Au2HfIn (Fm-3m) was studied in r2SCAN meta-GGA, where its mass density equals 14.96 g cm⁻³, its energy above the lowest-energy combination of other phases equals 64 meV/atom and its Fermi-level density of states equals 0.31 per eV per atom.

maslovite (BiPtTe) was studied in r2SCAN meta-GGA, where its mass density equals 11.62 g cm⁻³, its energy above the lowest-energy combination of other phases equals -7 meV/atom, its E_coh per atom equals 3.78 eV atom⁻¹ and its Fermi-level density of states equals 0.47 per eV per atom. Measurements on BiPtTe (maslovite, Pa-3) find a density of 11.81 g/cm³ (calculated from X-ray cell).

SeBr4 (I4/mmm) was studied in r2SCAN+D4, where its mass density equals 4.50 g cm⁻³, its energy above the lowest-energy combination of other phases equals 197 meV/atom and its Fermi-level density of states equals 0.49 per eV per atom. Experiment gives SeBr4 (phase not stated) a density of 4.029 g/cm³.

trigonal MoCu4Be7 (P3m1, #156) was studied in r2SCAN meta-GGA, where its mass density equals 5.89 g cm⁻³, its energy above the lowest-energy combination of other phases equals 148 meV/atom, its E_coh per atom equals 4.01 eV atom⁻¹ and its Fermi-level density of states equals 0.42 per eV per atom.

hexagonal NaPtP (P-6m2, #187) was studied in DFT (PBEsol), where its mass density equals 6.94 g cm⁻³ and its Fermi-level density of states equals 0.45 per eV per atom.

Within r2SCAN meta-GGA, Na2PdCl4 (I4/m) (no spin) is found to have a mass density of 2.84 g cm⁻³.

Within r2SCAN+rVV10, trigonal aluminum arsenate (P3_121, #152) is found to have a mass density of 3.45 g cm⁻³, an energy above the lowest-energy combination of other phases of 35 meV/atom and an E_coh per atom of 5.24 eV atom⁻¹. In experiments on it, the density is 3.25 g/cm³ (trigonal, 298 K).

cubic niobium carbide was studied in r2SCAN+rVV10, where its mass density equals 7.77 g cm⁻³, its energy above the lowest-energy combination of other phases equals -5 meV/atom, its E_coh per atom equals 7.89 eV atom⁻¹ and its Fermi-level density of states equals 0.35 per eV per atom. Experimentally, it has a density of 7.76 g/cm³ (NaCl type) and a cohesive energy of 8.25 eV per atom (NaCl type).